[GGA-PBEsol] Ni2Al3 intermetallic in P-3m1, trigonal, random distribution of aluminum vacancies, 3.0 defects per 100 lattice sites, i.e. 5% of the Al sublattice: minimum Ni–Ni nearest-neighbor distance = 2.47 Å, shortest Ni–Al distance = 2.33 Å, minimum Al–Al nearest-neighbor distance = 2.67 Å
[GGA-PBEsol] NiAl in Pm-3m, randomly placed Al atoms on Ni sites, 11.8 per 100 lattice sites, or 24% of the Ni sites (remark: a cell changed shape, which a film might not allow): minimum Ni–Ni nearest-neighbor distance = 2.60 Å, shortest Ni–Al distance = 2.35 Å, minimum Al–Al nearest-neighbor distance = 2.52 Å
[GGA-PBEsol] nickel disilicide (NiSi2) in Fm-3m, cubic, disorder due to antisite defects, long-range atomic order 0.74, ordered limit 1, random limit 0: minimum Ni–Ni nearest-neighbor distance = 2.37 Å, shortest Ni–Si distance = 2.17 Å, minimum Si–Si nearest-neighbor distance = 2.26 Å
[GGA-PBEsol] Al3Ni intermetallic in Pnma, orthorhombic, disorder due to antisite defects, long-range atomic order 0.75, ordered limit 1, random limit 0: minimum Ni–Ni nearest-neighbor distance = 2.42 Å, shortest Ni–Al distance = 2.28 Å, minimum Al–Al nearest-neighbor distance = 2.49 Å
[GGA-PBEsol] nickel monosilicide (NiSi) in Pnma, orthorhombic, silicon atoms randomly occupying nickel lattice sites, 6.2 defects per 100 lattice sites, i.e. 12% of the Ni sublattice (remark: a cell changed shape, which a film might not allow): minimum Ni–Ni nearest-neighbor distance = 2.39 Å, shortest Ni–Si distance = 2.21 Å, minimum Si–Si nearest-neighbor distance = 2.33 Å